MnPdPt2Ni2 (space group P2/m) by TM -> N(E) within ~0.4 eV of EF 1.231 states/eV per atom, largest atomic spin magnetic moment 3.637 Bohr magnetons
LiMgSc8Cd2Zn4 (space group P2/m) by DFT (r2SCAN) -> N(E) within ~0.4 eV of EF 0.836 states/eV per atom
KV2S2O (space group P4/mmm) by DFT (LDA) -> N(E) within ~0.4 eV of EF 0.355 states/eV per atom
CoPt2Ni9 (space group P4/mmm) by MS-B86bl -> N(E) within ~0.4 eV of EF 1.105 states/eV per atom, spin polarization P close to the Fermi level -61.91 %, largest atomic spin magnetic moment 1.965 Bohr magnetons
Ag3Mn3VS8 (space group R-3m), +0.75% (0001) biaxial strain by DFT (r2SCAN) -> N(E) within ~0.4 eV of EF 0.324 states/eV per atom, spin polarization P close to the Fermi level 97.21 %, largest atomic spin magnetic moment 3.708 Bohr magnetons
Pt3AuBi8 (space group R-3) by vdW-DF-C09 -> N(E) within ~0.4 eV of EF 0.408 states/eV per atom
Zr3Pd2Ni2Bi2As2 (space group Pm) by DFT (PBEsol) -> N(E) within ~0.4 eV of EF 0.424 states/eV per atom
RuIrO4 (space group Pmn21), +2.4% biaxial strain in the (001) plane, other dimensions held by MS1 -> N(E) within ~0.4 eV of EF 0.462 states/eV per atom, E(ε) − E(0) 23.05 meV atom⁻¹, average in-plane stress (tensile positive) 14.40 GPa
ordered TiSe1.5Te0.5 (space group P-6m2), in the Mo2Se3Te lattice by rev-vdW-DF2 -> N(E) within ~0.4 eV of EF 0.641 states/eV per atom
Ti3VMo4Pd4 (space group Pmm2) by DFT (PBEsol) -> N(E) within ~0.4 eV of EF 0.685 states/eV per atom, energy difference ΔE with respect to the I4mm ordered configuration -0.083 meV atom⁻¹
Pb2Cd5SeTe6 (space group R3m) by BEEF-vdW -> N(E) within ~0.4 eV of EF 0.337 states/eV per atom
NpSn3 (space group P4/mmm) by MS1 -> N(E) within ~0.4 eV of EF 1.722 states/eV per atom, largest atomic spin magnetic moment 3.851 Bohr magnetons; vs expt.: NpSn3 (AuCu3 type, Pm-3m): ordered moment 0.3 μB (for Np, Mössbauer resonance)
Ni2AgPb (space group I4/mmm) by DFT (LDA) -> N(E) within ~0.4 eV of EF 0.630 states/eV per atom
Cu2PtNiAl4 (space group Pmmm) by DFT (r2SCAN) -> N(E) within ~0.4 eV of EF 0.235 states/eV per atom, energy difference ΔE with respect to the P4/mmm ordered configuration 10.69 meV atom⁻¹
Sc4SiSe2S (space group Cmmm) by OFR2 -> N(E) within ~0.4 eV of EF 0.409 states/eV per atom
Pb3Hg3S2Te4 (space group P4mm) by DFT (r2SCAN) -> N(E) within ~0.4 eV of EF 0.404 states/eV per atom
Pd8In2SnPbSb4 (space group Cmmm) by HSEsol -> N(E) within ~0.4 eV of EF 0.379 states/eV per atom
ordered TiS0.2Se1.8 (space group P3m1) by r²SCAN+D3(BJ) -> N(E) within ~0.4 eV of EF 0.305 states/eV per atom, isotropic shear modulus μ (Hill approximation) 26.13 GPa, Hill-averaged Young's modulus 63.46 GPa, elastic tensor component C11 123.3 GPa, elastic tensor component C12 27.50 GPa, elastic tensor component C13 12.52 GPa
Pd4Mg3Al (space group P4/mmm), P4/mmm-ordered, unlike-pair fraction 50% by WC -> N(E) within ~0.4 eV of EF 0.369 states/eV per atom
VSi2C3 (space group Cmc2_1), in the MoSi2C3 lattice by DFT (r2SCAN) -> N(E) within ~0.4 eV of EF 0.297 states/eV per atom, spin polarization P close to the Fermi level 94.16 %, largest atomic spin magnetic moment 1.055 Bohr magnetons
TiNb2WCo2 (space group I4mm), +1.5% (001) biaxial strain by HISS -> N(E) within ~0.4 eV of EF 0.594 states/eV per atom, E(ε) − E(0) 9.854 meV atom⁻¹, average in-plane stress (tensile positive) 7.152 GPa
Mn16SnGe (space group C2/m) by DFT (PBEsol) -> N(E) within ~0.4 eV of EF 1.207 states/eV per atom, isotropic shear modulus μ (Hill approximation) 111.5 GPa, Hill-averaged Young's modulus 292.3 GPa, Poisson's ratio (Voigt–Reuss–Hill average) 0.311, polycrystalline longitudinal sound velocity 6.759 km/s, aggregate shear-wave velocity VS 3.538 km/s
Hf3MnPd12 (space group P4/mmm), +1.5% shear strain between [001] and [110] by hybrid DFT (HSE06) -> N(E) within ~0.4 eV of EF 0.188 states/eV per atom, spin polarization P close to the Fermi level 1.72 %, E(ε) − E(0) 1.134 meV atom⁻¹, shearing stress (τ) 1.540 GPa
NiAl (space group Pmmn) by DFT (PBEsol) -> N(E) within ~0.4 eV of EF 0.452 states/eV per atom, E − E(CsCl-type) 65.28 meV atom⁻¹